## magnesium zirconium titanium oxide (Mg2ZrTiO6) in R3, +2.4% biaxial strain in the (11-20) plane, other dimensions held
GW (G₀W₀@PBEsol) results
calculated energy band gap: 5.6 eV

## Sc3NbMn4 in Pmmm
r2SCAN results
calculated energy band gap: 0.0 eV

## CrB-type VB in Cmcm, -1.5% uniaxial strain along [100]
LAK results
calculated energy band gap: 0.0 eV
experiment: unstrained VB (Cmcm): band gap = 0 eV (metallic, no gap)

## Pb2ZnO2Cl2 in C2/m, -1.5% biaxial strain in the (001) plane
HSE06 results
calculated energy band gap: 3.6 eV

## silver copper chloride (AgCuCl6) in R-3, at 1.5 GPa
r2SCAN results
calculated energy band gap: 0.0 eV

## Ti2PtAl3 intermetallic in P63/mmc, +3% biaxial strain in the (0001) plane
HSE06 results
calculated energy band gap: 0.0 eV

## Al1 As3 Ga4 Sb2 in Imm2, at 2 GPa
HLE16 results
calculated energy band gap: 0.6 eV

## S3 Sb2 in R-3c
HSE06 results
calculated energy band gap: 1.9 eV
experiment: S3 Sb2 (orthorhombic): band gap = 1.7 eV (0 K, approximate)

## Hf4 S9 Se1 Sn1 in P3m1, at 2 GPa
MS2 results
calculated energy band gap: 0.6 eV

## C1 I2 Se4 in Pna21, at 2 GPa
HISS results
calculated energy band gap: 2.5 eV

## CaTlSn4 intermetallic in Immm
PBEsol results
calculated energy band gap: 0.0 eV

## magnesium cadmium zinc telluride (MgCd3Zn2Te6) in P3m1
WC results
calculated energy band gap: 0.8 eV